DFT results

Crystal & Space group & Method & Result \\
\hline
Cd(H2PO4)2·2H2O & P2_1/c & r²SCAN+rVV10 & shortest H–O bond length 0.99 Å; shortest P–O bond length 1.51 Å; shortest Cd–O bond length 2.27 Å \\
Tl2U3OsO12 & Cm & r2SCAN meta-GGA & shortest Os–O bond length 1.91 Å; shortest U–O bond length 2.07 Å; shortest Tl–O bond length 2.71 Å \\
K2Cu2MgSe4 & C2/m & r2SCAN meta-GGA & shortest Cu–Se bond length 2.40 Å; shortest Mg–Se bond length 2.69 Å; shortest K–Se bond length 3.33 Å \\
Cr5Te6Se2 & C2/m & r2SCAN meta-GGA & shortest Cr–Se bond length 2.48 Å; shortest Cr–Te bond length 2.73 Å \\